Benchmark for Pd5GaAs (P4/mmm)

### Lattice constant c
| source | value | notes |
|---|---|---|
| PBEsol | 6.837 Å | calculated |
| measured | 6.876 Å | tetragonal |

### Lattice constant a
| source | value | notes |
|---|---|---|
| PBEsol | 3.932 Å | calculated |
| measured | 3.949 Å | tetragonal |